| crystal | space group | case | functional | result |
|---|---|---|---|---|
| BeCdSe2 | No. 122 | - | DFT (r2SCAN) | r2SCAN high-frequency relative permittivity 6.15 |
| Sn2Ir2Mg | No. 59 | - | DFT (r2SCAN) | ΔE_f -0.4 eV/atom |
| SbAs2Se2 | R-3m | - | vdW-DF-cx | ΔE_f -0.1 eV/atom |
| V2Nb7O10 | No. 123 | - | r2SCAN+U | mean atomic volume 12 A^3/atom |
| TaSb3O8 | P-1 | gap: G0W0, wavelength: 193, period: 100, width: 30, height: 150 | Meep, on r2SCAN+rVV10 with the gap of G0W0@r2SCAN | extinction ratio of the wire grid at 193 nm 43.1 dB; optical transmission through the wire-grid polarizer (WGP) at 193 nm 18 % |
| ZnMgSe2 | No. 26 | - | r2SCAN+rVV10 | ΔE_f -1.1 eV/atom |
| tetragonal thallium indium telluride | - | - | r2SCAN+rVV10 | crystal density 7.23 g/cm3; cohesive energy per atom 2.96 eV/atom |
| Mn15WO32 | Fmmm | gap: HSE06, wavelength: 365, period: 100, width: 30, height: 150 | Meep, on r2SCAN+U | extinction ratio of the wire grid at 365 nm 20.7 dB; optical transmission through the wire-grid polarizer (WGP) at 365 nm 70 % |